Mg4CuZn [I422], (100) surface, 6.5 Å film by mBEEF => work function 3.49 eV
(10-11) 9R Cu surface, 10.8 Å film by HSEsol => work function 4.65 eV; vs experiment: Cu (fcc, Fm-3m): work function 4.65 eV (polycrystal, photoelectric)
HfNb2Se6 [C2/m, no. 12], 2D sheet, 1 layer by HSE06+D3(BJ) => work function 5.34 eV
(10-10) Au2SnSb surface [R-3m, no. 166], 11.7 Å film by r²SCAN => work function 4.57 eV
(001) Te surface [Pm-3m, no. 221], 9.7 Å film by HSE06 (remark: doubtful) => work function 4.49 eV; vs experiment: Te (P3121): work function 4.7 eV (contact potential)
V8W [I4/mmm], (101) surface, 5.7 Å film by HSE06 => work function 3.70 eV
(001) IrCo4 surface [I4/mmm, no. 139], 8.5 Å film by r²SCAN => work function 4.19 eV
(100) HfNb2VC4 surface [I4/mmm, no. 139], 11.1 Å film by r2SCAN+SOC => work function 3.67 eV